Compound & Space group & System & Functional & Remark & Result \\
\hline
orthorhombic Sc$_3$Te$_4$ & No. 65 & - & hybrid DFT (HSE06) & - & density of states within about 0.4 eV of the Fermi level 0.317 states/eV per atom \\
Ti5PtZn2 & I4/mmm & - & MACE-MPA-0 (machine-learned potential) & - & bulk modulus 126 GPa \\
hexagonal Pt$_2$YbB & No. 180 & (11$\bar{2}$0) face, 3.6 Å film & DFT (PBEsol) & doubtful & density of states within about 0.2 eV of the Fermi level 2.703 states/eV per atom \\
trigonal HfAg$_2$Cl$_6$ & No. 162 & 2D slab, 1 layer & r2SCAN+D3(BJ) & - & electron affinity 4.07 eV \\
orthorhombic Ta$_3$ZrMg$_5$ & No. 44 & - & PET-OMAD-S (machine-learned potential) & - & energy of formation 0.18 eV/atom \\
tetragonal MnZn$_2$AgS$_4$ & No. 121 & Zn-site In, 1 in 8 & vdW-DF-C09 & - & density of states within about 0.4 eV of the Fermi level 0.279 states/eV per atom; spin polarisation near the Fermi level 98.07 %; net spin moment of the cell 17 μB; largest spin moment on one atom 3.955 μB \\
orthorhombic BiNiTe & No. 31 & Ni-site Cu, 1 in 8 & r2SCAN-L & doubtful: it includes the strain energy of another functional's geometry & substitution energy 0.42 eV \\
In4GaAlP6 & P3m1 & neutral P vacancy (site 2 of 6), 48-atom cell & hybrid DFT (HSE06) & - & calculated widest gap near the Fermi level 0.326 eV; calculated gap between filled and empty levels 0.000 eV \\